Calculations on a freestanding [10-10]-oriented nanowire, 0.82 nm in diameter, of niobium disilicide (NbSi2) (space group #180) (30 atoms per unit cell, composition Nb10Si20) with r2SCAN (remark: magnetic here, unlike the bulk, perhaps spuriously) yield a mean relative bond-length change Δd/d_0 on relaxing the ideal bulk-truncated structure of -1.8 % and a maximum internuclear distance across the wire of 7.0 Å.
Calculations on a freestanding [0001]-oriented nanowire, 0.97 nm in diameter, of Al3Pt2 (space group #164) (24 atoms per unit cell, composition Al14Pt10) with r2SCAN yield a mean relative bond-length change Δd/d_0 on relaxing the ideal bulk-truncated structure of -1.5 % and a maximum internuclear distance across the wire of 8.5 Å.
Calculations on a freestanding [110]-oriented nanowire, 0.97 nm in diameter, of HfAl3 (space group #139) (D0₂₂ structure, 24 atoms per repeat, Al18Hf6) with r2SCAN yield a mean relative bond-length change Δd/d_0 on relaxing the ideal bulk-truncated structure of -1.6 % and a maximum internuclear distance across the wire of 8.1 Å.
Calculations on a free-standing 1.51 nm diameter [001] nanowire of TiSi2 (space group Cmcm) (45 atoms per repeat, as Ti15Si30) with r2SCAN (remark: magnetic here, unlike the bulk, perhaps spuriously) yield a mean relative bond-length change Δd/d_0 on relaxing the ideal bulk-truncated structure of -0.4 % and a maximum internuclear distance across the wire of 14.4 Å.
With r2SCAN, we obtain for a freestanding [2-1-10]-oriented nanowire, 0.47 nm in diameter, of ditantalum nitride (Ta2N) (space group #164) (4 atoms per unit cell, composition Ta2N2) (remark: magnetic here, unlike the bulk, perhaps spuriously) a mean relative bond-length change Δd/d_0 on relaxing the ideal bulk-truncated structure of -7.6 % and a maximum internuclear distance across the wire of 2.7 Å.